We ran PET-OMat-S (machine-learned potential) on Fe3Pt2Ni in C2/m and found that its heat of formation is -0.13 eV/atom.
We ran r²SCAN+D3(BJ)-ATM on a neutral Mg-on-Rh antisite in MgZrRhAl in F-43m (32-atom cell) and found that its computed largest energy gap near the Fermi level is 0.343 eV and its computed occupied-unoccupied gap is 0.000 eV.
We ran DFT-PBEsol on BaRh4Sn6 in I-42m and found that its K_0 is 111 GPa.
When a neutral Cd-on-Zn antisite defect (Cd_Zn) in CdIn4O8Zn in R3m (56-atom cell, from the pure elements) is calculated with DFT-HSE06 (remark: doubtful: it includes the strain energy of another functional's geometry), the E_form is 0.89 eV.
We ran DFT-r2SCAN on a neutral missing Al atom (V_Al) (14-fold site) in Al8Fe4Zr in I4/mmm (26-atom cell) and found that its average DOS within approximately ±0.4 eV of the Fermi level is 0.495 states/eV per atom, its spin polarization near E_F is -34.23 %, its M_tot per cell is 13.6 Bohr magnetons and its largest on-site spin moment is 2.119 Bohr magnetons.
We ran DFT-PBEsol on Cd2HgMgSeTe3 in P1 (remark: doubtful: it relaxed to a cell whose proportions differ from the given one's by over 8%) and found that its harmonic mean of the directional hole effective masses is 0.154 mₑ and its mixing energy relative to MgCd3SeTe3 and MgHg3SeTe3 in the Cm structure is -0.602 meV per atom.
When As2CrLa (11-20) in R-3m (8.0 Å film) is calculated with HSEsol (remark: doubtful: it includes the strain energy of another functional's geometry), the E_surf is 1.22 J m⁻².
We ran DFT-PBEsol on Eu substituting for Ba (Eu_Ba) in AlAu6Ba2Mg in R-3m (1 in 6) and found that its lattice constant a is 6.851 Å, its lattice constant c is 17.92 Å, its average of the 16 shortest interatomic distances from the doping site is 3.693 Å and its relative change in mean atomic volume is -0.790 %.
We ran PET-OMat-S (machine-learned potential) on the (010) surface of MgHg2SSe2 in Cmc21 (10.9 Å film) and found that its E_surf is 0.22 J m⁻².
When La5Si2Sb in Fmmm is calculated with HSEsol+SOC, the average DOS within approximately ±0.4 eV of the Fermi level is 0.947 states/eV per atom.
When Se substituting for In in chalcopyrite CuInS2 in I-42d (1 in 8) is calculated with r²SCAN+rVV10, the M_tot per cell is 0.998 Bohr magnetons and the largest on-site spin moment is 0.174 Bohr magnetons.
We ran DFT (LDA) on a neutral missing N atom (V_N) in Ca3GaN in Pm-3m (35-atom cell, from the pure elements) and found that its E_form is 2.26 eV.
We ran DFT-HSE06 on Zn3SiGe2P6 in C2 and found that its electron effective mass is 0.20 mₑ.
We ran r²SCAN+SOC on P2Pd8Sb (1 0 0) in C2/m (3.5 Å film) and found that its average DOS within approximately ±0.2 eV of the Fermi level is 0.735 states/eV per atom.
When Ni substituting for Mn (Ni_Mn) in F4MnRb2 in C2/m (1 in 4) is calculated with DFT-r2SCAN, the lattice constant a is 5.911 Å, the lattice parameter b is 5.911 Å, the lattice constant c is 7.508 Å, the average of the 6 shortest interatomic distances from the doping site is 2.033 Å and the relative change in mean atomic volume is -2.137 %.
We ran r²SCAN+SOC on a neutral missing Ga atom (V_Ga) (5-fold site) in Cu2Ga2Y in P4/nmm (30-atom cell) and found that its average DOS within approximately ±0.4 eV of the Fermi level is 0.480 states/eV per atom.
When a neutral missing La atom (V_La) in Al4Cu3La2Zn in P-4m2 (30-atom cell, from the pure elements) is calculated with r²SCAN+rVV10+SOC (remark: doubtful: it includes the strain energy of another functional's geometry), the E_form is 4.49 eV.
When K2PbSSe in P21/m is calculated with DFT-PBEsol, the heat of formation is -0.88 eV/atom.
We ran CHGNet 0.3.0+D3(BJ) (machine-learned potential) on a sheet of LiZnCl3 in Cmc21 (1 layer) and found that its cleavage energy is 0.16 J m⁻².
We ran DFT-HSE06 on the (11-20) surface of InAlSe2 in R3m (5.6 Å film) and found that its EA is 3.86 eV.
We ran r²SCAN+D3(BJ)-ATM on a neutral Ag-on-In antisite defect (Ag_In) (site 2 of 4) in Ag5Au3In4 in P3m1 (48-atom cell, from the pure elements) and found that its E_form is -0.10 eV.
We ran SevenNet-0 (machine-learned potential) on quaternary Heusler CoCrFeGe in F-43m and found that its volume per atom is 11.6 Å3/atom.
We ran DFT-HSE06 on Ag3Au2 (1 0 0) in Fdd2 (9.7 Å film) and found that its computed band gap is 0.00 eV.
We ran DFT-r2SCAN on zircon-type O4VYb (1 0 0) (10.5 Å film) and found that its largest on-site spin moment is 0.952 Bohr magnetons.